Computed values

## Ir (iridium) [Fm-3m, No. 225], C-O pair, with C interstitial and O substituting off-center for Ir,, 108-site supercell, C–O distance 1.30 Å, no shared host neighbors, C coordinated by 4 Ir and O by 8 Ir
r²SCAN results
off-center displacement of O: 0.35 Å